First-principles data

compound, symmetry, functional, remark, result
Ca₂GaSn, "P4/mmm, No. 123", HSE12s, -, atomic volume 27 Å³/atom
BaPb2, P-3m1, MACE-MPA-0 (machine-learned potential), without LO-TO splitting, highest optical phonon frequency at Γ 103 cm^-1